Computed values

Calculations on As on Ge's site next to Si on Ge's site in rutile GeO2 (space group P42/mnm) (charge -1, atom: As with 6 O at 2.02 to 2.05 Å, part of the defect) with r2SCAN ΔSCF (remark: such values missed their lab check) yield an As 3d core-level shift with respect to As_Ge in the +1 charge state of -2.85 eV, an As 3d BE shift due to initial-state effects, relative to the As-on-Ge defect at q = +1 of -3.15 eV and a final-state screening term in ΔEB(As 3d) relative to As_Ge(q = +1) of 0.30 eV. With HSE06 ΔSCF on r2SCAN geometries, we obtain for Ga on As's site next to S on As's site in zinc-blende GaAs (space group F-43m) (charge -1, atom: As with 4 Ga at 2.43 to 2.48 Å, 4.0 Å from the defect) (remark: such values missed their lab check; one k-point can split like atoms by about 0.3 eV) an As 3d core-level shift relative to the perfect crystal of -0.39 eV. Calculations on Be on B's site in cubic BAs (space group F-43m) (charge -1, atom: As with 3 B at 2.06 Å and 1 Be at 2.13 Å, 2.1 Å from the defect) with r2SCAN ΔSCF (remark: such values missed their lab check; one k-point can split like atoms by about 0.3 eV) yield an As 3d core-level shift relative to the perfect crystal of -1.04 eV, an initial-state As 3d binding-energy shift with respect to the pristine crystal of -1.08 eV and a core-hole screening component of the arsenic 3d XPS chemical shift vs. the defect-free crystal of 0.04 eV. With PBEsol ΔSCF on HSE06 geometries, we obtain for an As atom (bonded to 1 Al at 2.42 Å and 3 Ga at 2.45 to 2.49 Å; 4.1 Å from the defect's centre; 4.9 Å into the Al0.25Ga0.75As from the interface) at Ga on As's site (charge -2; 5.0 Å into the Al0.25Ga0.75As from the interface) in a stack of fully strained Al0.25Ga0.75As epilayer on GaAs(001) (remark: atoms' shifts narrowly missed their lab check; one small model of the interface; the alloy is an ordered stand-in; includes this model's interface dipole) a ΔBE(As 3d) vs. the interior average of defect-free GaAs of -0.53 eV, an initial-state As 3d CLS vs. the mean line of the defect-free GaAs interior of -0.58 eV and an As 3d CLS, final-state term (zero at the mean line inside defect-free GaAs) of 0.05 eV. Calculations on the Sn_{Al} defect in zinc-blende aluminum arsenide (space group F-43m, No. 216) (charge +1, atom: As with 3 Al at 2.47 Å and 1 Sn at 2.60 Å, 2.6 Å from the defect) with PBEsol ΔSCF on r2SCAN geometries (remark: such values missed their lab check; one k-point can split like atoms by about 0.3 eV) yield an As 3d core-level shift relative to the perfect crystal of 0.58 eV. Calculations on an As atom (bonded to 1 As at 2.49 Å, 1 Ga at 2.53 Å and 2 In at 2.67 Å; 2.4 Å from the defect's centre; 6.9 Å into the In0.5Ga0.5As from the interface) at a Ga vacancy (charge +1; 8.4 Å into the In0.5Ga0.5As from the interface) in a stack of As-terminated In0.5Ga0.5As(001)/Al2O3 heterostructure with HSE06 ΔSCF (remark: atoms' shifts narrowly missed their lab check; one small model of the interface; the alloy is an ordered stand-in; atoms move off their sites) yield a ΔBE(As 3d) vs. the interior average of defect-free In0.5Ga0.5As of 0.57 eV.